| Formula | Space group | System | Functional | V/N [Å³ per atom] |
|---|---|---|---|---|
| RaPtCl₆ | R3̄m | (0001) in-plane biaxial strain of -0.75% | PBEsol | 25.4 |
| Bi₃NbO₇ | C222₁ | - | PBEsol | 14.7 |
| WPt₆Zn | P4/mmm | - | r2SCAN | 15.1 |
| ScIn₂SiS₂ | C2/c | - | PET-OMat-S (machine-learned potential) | 22.4 |